Calculated properties

Sc2AsSe (P4/mmm), neutral As-on-Se antisite (AsSe), 32-atom cell, from the pure elements
functional: BEEF-vdW
formation energy: 0.38 eV

Ca2La2Ru (P4/mmm), neutral missing Ca atom (VCa) (12-fold site), 30-atom cell, from the pure elements
functional: DFT (PBEsol)
formation energy: 1.04 eV

MoNi14Ga (P4/mmm), neutral Ni vacancy (site 1 of 5), 32-atom cell, from the pure elements
functional: DFT (r2SCAN)
formation energy: 1.31 eV

Cu2ZnO4 (R3m), neutral missing Cu atom (VCu) (6-fold site), 28-atom cell, from the pure elements
functional: DFT (PBEsol)
formation energy: 3.96 eV

Sc3Pd2Al3Si (P31m), neutral Sc vacancy, 54-atom cell, from the pure elements
functional: r²SCAN-L
remark: doubtful: it includes the strain energy of another functional's geometry
formation energy: 2.56 eV

Ti4CoPt3Si4 (Pm), neutral Ti vacancy (next to 1 Co, 5 Pt, 5 Si and 4 Ti), 24-atom cell, from the pure elements
functional: AM05
remark: doubtful: it includes the strain energy of another functional's geometry
formation energy: 3.87 eV

Ba3ScBi2O9 (P-3m1), neutral missing Bi atom (VBi), 30-atom cell, from the pure elements
functional: hybrid DFT (HSE06)
remark: doubtful: it includes the strain energy of another functional's geometry
formation energy: 9.91 eV

In2Al3P2As3 (Cm), neutral missing Al atom (VAl) (next to 2 As and 2 P), 30-atom cell, from the pure elements
functional: mBEEF
remark: doubtful: it includes the strain energy of another functional's geometry
formation energy: 5.07 eV

Ca2Pd6Sn (P-3), neutral O interstitial, 27-atom cell, from the pure elements
functional: DFT (PBEsol)
formation energy: -1.48 eV

Ta10Ge5Si (F222), neutral missing Ge atom (VGe) (10-fold site), 32-atom cell, from the pure elements
functional: hybrid DFT (HSE06)
remark: doubtful: it includes the strain energy of another functional's geometry
formation energy: 3.94 eV

SrY2Sn9 (P4/mmm), neutral missing Sn atom (VSn) (site 4 of 4), 24-atom cell, from the pure elements
functional: DFT (PBEsol)
remark: doubtful
formation energy: 0.93 eV

Hf3TiIr12 (P4/mmm), neutral missing Hf atom (VHf) (site 1 of 2), 32-atom cell, from the pure elements
functional: SevenNet-0 (machine-learned potential)
formation energy: 5.61 eV